Calculated properties

Within HSE06 ΔSCF, an O atom (bonded to 3 Al at 1.71 to 1.95 Å; 2.1 Å from the defect's centre; 0.9 Å into the amorphous Al2O3 from the interface) at an O vacancy (charge +2; 1.9 Å into the amorphous Al2O3 from the interface) in a stack of amorphous Al2O3 on β-Ga2O3(-201) (remark: atoms' shifts narrowly missed their lab check; one small model of the interface; the glass has partly ordered; includes this model's interface dipole) is found to have a ΔBE of the O 1s level relative to the mean β-Ga$_{2}$O$_{3}$ line without the defect of 0.83 eV. Within DD-RSH-CAM, silicon incorporated on the arsenic sublattice (SiAs) in ordered AlSb$_{0.125}$As$_{0.875}$ (F$\bar{4}$3m) (alloy with ordered site occupancy, 4b crystallographic site with 4 adjacent aluminum atoms, 2.48 Å away on average) is found to have a minimum Si–Al interatomic distance in charge state -1 of 2.42 Å and a distance of the Si atom from the lattice site, charge -1 of 0.01 Å. Within r²SCAN+rVV10 on rescaled r²SCAN geometries, interstitial Cl in Ti2AlN (P63/mmc) (under 1 bar of Cl2, if no compound forms) (remark: not checked against measurements) is found to have a common logarithm of the equilibrium Cl-to-host atom ratio in solid solution at 100 °C of -29.8, a common logarithm of the equilibrium Cl-to-host atom ratio in solid solution at 400 °C of -18.9 and a common logarithm of the equilibrium Cl-to-host atom ratio in solid solution at 800 °C of -13.8. gaseous GaCl(NEtMe) (name: chloro(ethylmethylamido)gallium) was studied in G0W0@ωB97X-D3(BJ)//ωB97X-D3(BJ) (remark: not checked against measurements), where its ionization energy of occupied level 7, counted from the highest, degenerate levels grouped equals 12.9 eV, its ionization energy of occupied level 8, counted from the highest, degenerate levels grouped equals 13.0 eV, its ionization energy of occupied level 9, counted from the highest, degenerate levels grouped equals 13.6 eV, its ionization energy of occupied level 10, counted from the highest, degenerate levels grouped equals 13.8 eV, its ionization energy of occupied level 11, counted from the highest, degenerate levels grouped equals 14.1 eV and its ionization energy of occupied level 12, counted from the highest, degenerate levels grouped equals 14.7 eV. Within ωB97M-V//r²SCAN+rVV10, the reaction NH3(g) → NH2* + H* (dissociative adsorption; NH2 goes to the Ga atom and H to the N atom) at two bonded surface atoms (bare Ga and bare N) on clean GaN(10-10), strained by −1.5% in its plane (1.28 nm² cell) (remark: r2SCAN+rVV10 missed its lab check on barriers) is found to have a forward reaction barrier from the adsorbed state of 0.97 eV and an E$_{TS}$ relative to separated reactants of -0.70 eV. Within finite-field PBEsol, those unreacted Si-H bonds that were held in place (5 per cell) around the step Si-H* + Hf(NEtMe)4 → Si-Hf(NEtMe)3* + HNEtMe on H-saturated Si(100)-2×1 (two H per dimer, one on each Si) (cell covering 1.2 square nanometres) (remark: not checked against measurements; the product may have lower forms; each bond is taken as a local mode) is found to have an integrated molar absorption coefficient summed over their IR stretching bands (after the step, field normal to the surface) of 50 km/mol. Within r2SCAN meta-GGA, an O atom (bonded to 3 Ga at 1.82 to 2.05 Å) in indium gallium oxide (amorphous, 1 In per 5 Ga) (defect-free, melt-quenched sample 3) (remark: such values missed their lab check; a learned potential made the glass) is found to have a NQCC C_Q for ¹⁷O of 4.99 MHz and a η$_{Q}$ of 0.65. The boron vacancy next to oxygen incorporated on the nitrogen sublattice (VB–ON) in h-BN (P6$_{3}$/mmc) (at the measured lattice, charge -2, C2 symmetry, atom: the defect's O, with 2 B as neighbours) was studied in r2SCAN meta-GGA, where its B–O–B valence angle equals 127 deg.